Calculated properties

RaCr5Se8 (space group C2/m)
functional: DFT (r2SCAN)
cell volume per atom: 22.0 Å³/atom

Li4In3RhO8 (space group #166)
functional: DFT (r2SCAN)
cell volume per atom: 10.5 Å³/atom

Sc6Ni2Ge (space group Immm)
functional: DFT (r2SCAN)
cell volume per atom: 19.5 Å³/atom

KLa2GaO5 (space group I4/mcm)
functional: DFT (r2SCAN)
cell volume per atom: 15.2 Å³/atom

Sr2Au3InGa4 (space group #115)
functional: DFT (r2SCAN)
cell volume per atom: 21.9 Å³/atom

La2CuCdAs2O2 (space group #115)
functional: DFT (r2SCAN)
cell volume per atom: 19.6 Å³/atom

Ba2TiIrO6 (space group #225)
functional: DFT (r2SCAN)
cell volume per atom: 12.8 Å³/atom

KFeTiSe3 (space group #11)
functional: DFT (r2SCAN)
cell volume per atom: 24.0 Å³/atom

BaSn2F11 (space group #65)
functional: DFT (r2SCAN)
cell volume per atom: 18.9 Å³/atom

Na2CrVN4 (space group #82)
functional: DFT (r2SCAN)
cell volume per atom: 13.3 Å³/atom

Mg2ScO2(BO3) (space group #55)
functional: DFT (r2SCAN)
cell volume per atom: 10.0 Å³/atom

MgVBO4 (space group #63)
functional: r²SCAN+U
cell volume per atom: 8.9 Å³/atom